Computed values

HSE06 (partly with r2SCAN force constants) + T-matrix and Boltzmann transport gives Zr on Si's site in 3C-SiC (F-43m) (neutral) (remark: the same calculation in r2SCAN missed its lab check; may not be converged in the phonon mesh; from a small supercell, whose images affect the defect strongly) a threshold defect concentration (lowering the lattice thermal conductivity at 300 K by 10%) of 1.6e+18 cm⁻³ and a threshold defect concentration (lowering the lattice thermal conductivity at 300 K by 50%) of 4.9e+19 cm⁻³.